Simulation summary

When an In atom (neighbours O at 2.05, 2.07, 2.08, 2.20 and 2.29 Å; nearest metal Zn at 3.15 Å; 2.67 Å from the defect) at interstitial H (charge +1; as a hydroxyl; nearest metals In at 2.5 Å, In at 2.7 Å, In at 2.7 Å, Zn at 2.7 Å and Ga at 2.7 Å) in melt-quenched amorphous InGaZnO4 (quench rate 3 K/ps) is calculated with r2SCAN (remark: not checked against measurements; a learned potential made the glass; without the cell's charged background, about 0.2 eV higher per unit of positive charge; with the core hole its sign may differ), the initial-state ΔBE(In 1s) vs. the In mean in the defect-free film is 0.46 eV and the initial-state chemical shift of the In 1s XPS binding energy from the same atom's defect-free value is 0.52 eV.